Calculated properties

Calculations on tetragonal CuGa4Pt3Y2 (No. 115) with r²SCAN yield an electrons per atom (filled shells, Y 4d) of 1.9, a band centre from the Fermi level (filled shells, Y 4d) of -2.66 eV, an electrons per atom (filled shells, Pt 5d) of 9.0, a band centre from the Fermi level (filled shells, Pt 5d) of -3.77 eV, an electrons per atom (filled shells, Cu 3d) of 9.7 and a band centre from the Fermi level (filled shells, Cu 3d) of -3.15 eV.

With r²SCAN+rVV10, we obtain for triclinic C6H14N4S2 (No. 2) an electrons per atom (filled shells, S 3p) of 4.3 and a band centre from the valence band top (filled shells, S 3p) of -1.63 eV.